Computed values

Compound	Space group	System	Method	net magnetic moment of the vacancy supercell relative to the pristine supercell [Bohr magnetons]
Zr₄Zn₂N	Fd3̄m, no. 227	neutral vacancy on the nitrogen sublattice (V_N)	DFT (r2SCAN)	0.00